First-principles data

crystal & space group & system & theory & remark & result \\
\hline
HfSiO4 & I41/amd & Al on Si's site next to Si on Hf's site, charge 0, spin 1/2, about C1 symmetry, nucleus: Hf with 8 O at 2.10 to 2.43 Å, 3.54 Å from the atom with the most spin & HSE06 & a lower, rearranged state exists; the isotropic part lacks core polarization & isotropic component of the ¹⁷⁷Hf hyperfine tensor -8.71 MHz; axial part (A∥ − A_iso)/2 of the ¹⁷⁷Hf hyperfine tensor 0.45 MHz \\
amorphous In-Ga mixed oxide with a molar In-to-Ga ratio of 1:1 & - & In atom (bonded to 5 O; to 6 O without the defect; 3.99 Å from the defect) at interstitial H (charge -1; as a hydroxyl; nearest metals Ga at 2.6 Å, In at 2.6 Å, In at 2.6 Å, Ga at 3.1 Å and In at 3.2 Å) & r²SCAN & not checked against measurements; a learned potential made the glass; it may ionize in a larger cell; metals trap two of the electrons, and in HSE06 such forms are almost never as stable as charge +1; includes a lasting rearrangement of the glass; without the cell's charged background, about 0.2 eV higher per unit of positive charge; with the core hole its sign may differ & In 1s binding energy shift in the initial-state approximation, relative to the In mean in the pristine film 0.27 eV; initial-state In 1s core-level binding energy shift relative to the same atom in the defect-free structure 0.14 eV \\
a-In-W-O (In:W = 5:1) containing an H_i defect & - & mean over samples & HSE06 & a learned potential made the glass; not checked against measurements; the RPA puts such levels lower in energy; single trapped electrons weren't searched, and may be lower in hybrids & Ec − E(+1/-1) between the ground-state sites of the two charge states (q = -1: hydride only) -0.68 eV; EC − ε(+1/-1) with each charge state at its lowest-energy site -0.25 eV \\
NiSi2 & Fm-3m & dissolved In, rich limits set by the pure elements or spontaneous vacancies, ignoring other compounds & RPBE on r²SCAN geometries & the same calculation in r2SCAN missed its lab check; this route is in doubt & activation energy for Si-vacancy-mediated diffusion at equilibrium under Ni-rich conditions, referenced to the most stable site 1.16 eV; equilibrium Ea for Si-vacancy-assisted diffusion from the ground-state site, Si-rich 1.63 eV \\
an O vacancy with added F near the interface of Si4O5N2 on Si(001) & - & 4.7 Å into the amorphous Si4O5N2 from interface 1 & HSE06 & one site in one model; not checked against measurements & ΔE_pass (molecular F2 reference, EF at Si midgap, negative if exothermic) -5.00 eV; energy of passivation by HF with elimination of 1/2 H2 (EF midway between the Si VBM and CBM, negative if exothermic) -2.09 eV \\
initially pristine α-Al2O3(0001) after substitution of 2 F for each of 10.2 O atoms per nm² & - & 1.37 nm² cell & HSE06//r²SCAN+rVV10 & a rebuilt layer, which a real surface needn't reach & conduction band edge of the slab's upper half on the absolute (vacuum) scale -2.43 eV \\
a-InGaZnO (In:Ga:Zn = 2:1:1) & - & Ga atom (neighbours O at 1.80, 1.85, 1.89 and 1.93 Å; nearest metal In at 2.92 Å; 1.67 Å from the defect) at an O vacancy (charge +2; the missing O was bonded to 1 In and 2 Ga; nearest metals Ga at 1.7 Å, Ga at 2.2 Å, In at 2.3 Å, Zn at 3.1 Å and In at 3.3 Å) & r²SCAN & not checked against measurements; a learned potential made the glass; includes a lasting rearrangement of the glass; without the cell's charged background, about 0.2 eV higher per unit of positive charge; with the core hole its sign may differ & Ga 1s binding energy shift in the initial-state approximation, relative to the Ga mean in the pristine film 0.32 eV; initial-state Ga 1s core-level binding energy shift relative to the same atom in the defect-free structure 0.62 eV \\
cleavage of the Si–O bond in Si(OH)F2-OH by aqueous HF & - & 3 further explicit waters, etchant at 1 mol/L, associative path & ωB97M-V/SMD//B3LYP-D4 & this method missed its lab check; in ωB97M-V/SMD it lies below a neighboring minimum, so is no barrier from that side & free energy of the hydrogen-transfer transition state TS2 with respect to the isolated reactants at 25 °C 10.4 kJ mol⁻¹ \\
amorphous InGaZnO4 surface model (OH coverage = 6.9 nm⁻²) & - & band of the symmetric Si-O stretch of O bonded to Ga and Si (mixed with the Ga-O stretch of O bonded to Ga and Si; one mode per cell) at the reacting site after the step O-H* + O-SiH2(NHtBu)* → (O)2SiH2* + tBuNH2 (earlier: SiH2(NHtBu)2 binds at O-H and loses NHtBu as tBuNH2), 1.2 nm² cell & r²SCAN+rVV10 & one small patch, and a learned potential made the glass; the product may have lower forms & mean bond distance of the stretching bonds 1.628 Å; Cartesian IFC between the bonded atoms in the bond direction 26.5 eV/Å²; contribution of the assigned motion to the band 57 % \\
amorphous HfO2 on amorphous In3GaZn2O8 & - & In atom (bonded to 5 O at 2.00 to 2.28 Å; 3.6 Å from the defect's centre; 2.9 Å into the amorphous In3GaZn2O8 from the interface) at N on O's site with added H (charge +5; spin moment 1 μB; 1.8 Å into the amorphous In3GaZn2O8 from the interface) in a stack & PBEsol ΔSCF on HSE06 geometries & atoms' shifts narrowly missed their lab check; one small model of the interface; includes a wider rearrangement of the stack; atoms move off their sites & initial-state component of the In 3d CLS vs. the same atom in the defect-free cell 0.98 eV; final-state relaxation contribution to the In 3d BE shift vs. the same atom with no defect -0.08 eV \\
OsAl & Pm-3m & free-standing 0.45 nm diameter [111] nanowire, 6 atoms per repeat, as Al3Os3, in a competing spin state with moments of up to 0.25 μB that sum to 0.46 μB & r²SCAN & not checked against measurements; another spin state competes & specific ballistic conductance Gb/A along the wire axis at room temperature 1.56 ×10¹⁵ S/m² \\
the gas-phase dissociative ionization e⁻ + TiH(iPr)3 → Ti(iPr)3⁺ (rearranged) + H + 2 e⁻ & - & - & ωB97M-V//ωB97X-D3(BJ) & not checked against measurements & thermodynamic threshold energy at 0 K 8.09 eV \\